First-principles data

CuNiPt in P3m1, trigonal by r²SCAN → crystal density 13.65 g cm⁻³, mean nearest-neighbor separation 2.537 angstrom, lattice constant a 2.645 angstrom, c-axis length 12.75 angstrom, ⟨d⟩ from the Cu site to its 12 NNs 2.593 angstrom
Au2Fe2O5Se2Sr3 in I4/mmm, tetragonal by GGA-PBEsol → crystal density 7.810 g cm⁻³, mean nearest-neighbor separation 2.320 angstrom, lattice constant a 3.933 angstrom, c-axis length 27.67 angstrom, ⟨d⟩ from the Au site to its 8 NNs 2.786 angstrom
GaN2Y in P-3m1, trigonal by HSE06+D3 → crystal density 5.501 g cm⁻³, mean nearest-neighbor separation 2.061 angstrom, lattice constant a 3.842 angstrom, ⟨d⟩ from the Y site to its 5 NNs 2.277 angstrom
Co3Ni2Ru5 in Amm2, orthorhombic, Amm2 atomic arrangement with 40% mixed pairs by GGA-PBEsol → crystal density 11.15 g cm⁻³, mean nearest-neighbor separation 2.504 angstrom, lattice constant a 3.664 angstrom, b-axis lattice constant 3.663 angstrom, c-axis length 17.75 angstrom
C7H8N4S in P21, at 2 GPa by HSE06+D3 → crystal density 1.698 g cm⁻³, mean nearest-neighbor separation 1.186 angstrom, min. N–1NN distance 1.025 angstrom, longest N bond length in the first coordination shell 1.444 angstrom, volume change -13.40 %
TlSbTe2 in R3m by GGA-PBEsol → crystal density 7.345 g cm⁻³, mean nearest-neighbor separation 3.122 angstrom, lattice constant a 4.347 angstrom, c-axis length 24.10 angstrom, ⟨d⟩ from the Tl site to its 6 NNs 3.376 angstrom; vs lab value: TlSbTe2 (R-3m): density 7.26 g/cm³
SSc4SeTe4 in Pm, monoclinic by HSE06+D3 → crystal density 4.708 g cm⁻³, mean nearest-neighbor separation 2.700 angstrom, lattice constant a 6.955 angstrom, b-axis lattice constant 4.026 angstrom, c-axis length 10.26 angstrom, conventional unit cell angle β 100.5 degrees
Pt8Ru in I4/mmm, tetragonal by GGA-PBEsol → crystal density 20.68 g cm⁻³, mean nearest-neighbor separation 2.729 angstrom, lattice constant a 8.289 angstrom, c-axis length 3.885 angstrom, ⟨d⟩ from the Pt site to its 12 NNs 2.761 angstrom
Lu2Pt in Pnma, orthorhombic by r²SCAN → crystal density 13.00 g cm⁻³, mean nearest-neighbor separation 2.793 angstrom, lattice constant a 6.955 angstrom, b-axis lattice constant 4.675 angstrom, c-axis length 8.564 angstrom, average first-shell bond length around the Lu site 2.888 angstrom
BF5Pb in Pmn21, orthorhombic by r²SCAN → crystal density 6.051 g cm⁻³, mean nearest-neighbor separation 1.718 angstrom, lattice constant a 4.896 angstrom, b-axis lattice constant 8.197 angstrom, c-axis length 4.280 angstrom, ⟨d⟩ from the Pb site to its 11 NNs 2.715 angstrom
CaFeSi2 in Cmcm by r²SCAN → crystal density 3.581 g cm⁻³, mean nearest-neighbor separation 2.522 angstrom, lattice constant a 4.231 angstrom, b-axis lattice constant 17.01 angstrom, c-axis length 3.920 angstrom, average first-shell bond length around the Si site 2.378 angstrom
In3O7V in R3m, rhombohedral by HSE → crystal density 5.164 g cm⁻³, mean nearest-neighbor separation 1.888 angstrom, lattice constant a 8.667 angstrom, c-axis length 7.524 angstrom, ⟨d⟩ from the In site to its 5 NNs 2.123 angstrom
BiMnNi2 in P4/mmm, tetragonal by r²SCAN → crystal density 10.56 g cm⁻³, mean nearest-neighbor separation 2.721 angstrom, lattice constant a 4.084 angstrom, c-axis length 3.595 angstrom, ⟨d⟩ from the Bi site to its 12 NNs 2.776 angstrom
As2In5P3 in C2, monoclinic by r²SCAN → crystal density 5.065 g cm⁻³, mean nearest-neighbor separation 2.575 angstrom, lattice constant a 13.38 angstrom, b-axis lattice constant 5.984 angstrom, c-axis length 9.459 angstrom, conventional unit cell angle β 135.0 degrees
Hg2P2Ra in P-3m1, trigonal by r²SCAN → crystal density 8.471 g cm⁻³, mean nearest-neighbor separation 2.791 angstrom, lattice constant a 4.471 angstrom, c-axis length 7.805 angstrom, ⟨d⟩ from the Hg site to its 4 NNs 2.714 angstrom
F5LuNi in C2/c, monoclinic by r²SCAN → crystal density 5.638 g cm⁻³, mean nearest-neighbor separation 2.004 angstrom, lattice constant a 8.854 angstrom, b-axis lattice constant 6.494 angstrom, c-axis length 7.391 angstrom, conventional unit cell angle β 114.4 degrees
potassium hexachlorotantalate(IV) in Fm-3m, cubic, biaxial ε∥ = +0.5%, (110) plane by r²SCAN → crystal density 3.238 g cm⁻³, mean nearest-neighbor separation 2.642 angstrom, min. K–1NN distance 3.478 angstrom, longest K bond length in the first coordination shell 3.508 angstrom, strain perpendicular to the (110) plane -0.343 %; vs lab value: unstrained K2TaCl6 (phase not stated): density 3.017 g/cm³
vanadium(II) sulfide in F-43m, cubic by r²SCAN → crystal density 3.537 g cm⁻³, mean nearest-neighbor separation 2.330 angstrom, lattice constant a 5.382 angstrom, minimum distance from V to any other atom 2.330 angstrom; vs lab value: VS (phase not stated): density 4.89 g/cm³
TaCoGe2 in P4/nmm by r²SCAN → crystal density 11.00 g cm⁻³, mean nearest-neighbor separation 2.500 angstrom, lattice constant a 3.688 angstrom, c-axis length 8.551 angstrom, ⟨d⟩ from the Ta site to its 12 NNs 2.790 angstrom
AsHfSbTi in P63mc, hexagonal by r²SCAN → crystal density 8.336 g cm⁻³, mean nearest-neighbor separation 2.704 angstrom, lattice constant a 3.868 angstrom, c-axis length 13.01 angstrom, ⟨d⟩ from the Sb site to its 6 NNs 2.844 angstrom
Fe4NiTi5 in P4/mmm, tetragonal by r²SCAN → crystal density 6.765 g cm⁻³, mean nearest-neighbor separation 2.546 angstrom, lattice constant a 2.947 angstrom, c-axis length 14.74 angstrom, ⟨d⟩ from the Ni site to its 14 NNs 2.734 angstrom
Al2Mg3N8P2Zn in P1, triclinic by HSE → crystal density 3.578 g cm⁻³, mean nearest-neighbor separation 1.769 angstrom, lattice constant a 5.028 angstrom, b-axis lattice constant 5.576 angstrom, c-axis length 6.063 angstrom, ⟨d⟩ from the Al site to its 4 NNs 1.902 angstrom
Al5Lu6Zn in Cmmm, orthorhombic by r²SCAN → crystal density 8.125 g cm⁻³, mean nearest-neighbor separation 3.009 angstrom, lattice constant a 4.935 angstrom, b-axis lattice constant 14.82 angstrom, c-axis length 6.989 angstrom, average first-shell bond length around the Lu site 3.115 angstrom
CFeMoSi2Y2 in Cm, monoclinic by r²SCAN → crystal density 5.720 g cm⁻³, mean nearest-neighbor separation 2.209 angstrom, lattice constant a 10.91 angstrom, b-axis lattice constant 3.841 angstrom, c-axis length 6.984 angstrom, conventional unit cell angle β 127.9 degrees